At the LC-ωPBE-D3(BJ)/SMD//B3LYP-D4 level, the aqueous cleavage of the Ge-F bond of [GeF5-F]²⁻ by water (3 further explicit waters, in pure water, dissociative path) (remark: this method missed its lab check; continuum solvation is poor at so high a charge) shows a complexation free energy at 25 °C (reactant complex minus separated reactants) of 13.3 kJ mol⁻¹, a Gibbs energy of the first transition state relative to the separated reactants (Ge-F breaks, 25 °C) of 96.0 kJ/mol, a G(intermediate) − G(separated reactants) at 25 °C (bond cleaved, no new bond in its place) of 90.2 kJ mol⁻¹ and a relative free energy of the product complex (PC) at 25 °C, with the sum of the isolated reactants set to zero of 34.5 kJ mol⁻¹.
At the r2SCAN-D4/SMD//B3LYP-D4 level, the aqueous cleavage of the Si-O bond of Si(OH)2-O in the ring Si(OH)2O(SiH2O)3 (a cluster model of SiO2) by HF with H3O⁺ (3 further explicit waters, etchant at 1 mol/L, its parts already together, associative path) (remark: this method missed its lab check) shows a complexation free energy at 25 °C (reactant complex minus separated reactants) of 20.3 kJ mol⁻¹, a relative Gibbs free energy of TS1 (Si-F bond forming and 3 H transfers, 25 °C, separated reactants set to zero) of 56.7 kJ mol⁻¹, a free energy ΔG of the reaction intermediate referenced to infinitely separated reactants (adduct, 25 °C) of 31.1 kJ mol⁻¹, a ΔG(TS2, Si–O cleavage + 2 H transfers) vs. separated reactants at 25 °C of 50.4 kJ mol⁻¹ and a relative free energy of the product complex (PC) at 25 °C, with the sum of the isolated reactants set to zero of 15.5 kJ mol⁻¹.